Calculated properties

Si, substitutional In next to substitutional B (In_Si–B_Si), net spin 0 μB at charge 0 and 1 μB at charge -1 by DD-r2SCAN + one-dimensional multiphonon theory with HSE06 coupling (remark: the spin is unsure; from an extrapolated curve; near or past the s-wave limit, so it only shows fast capture; such values missed their lab check badly, and real capture can be far faster) => σp(T = 300 K) for direct multiphonon capture of a hole at a defect of charge -1 4.2e-14 cm²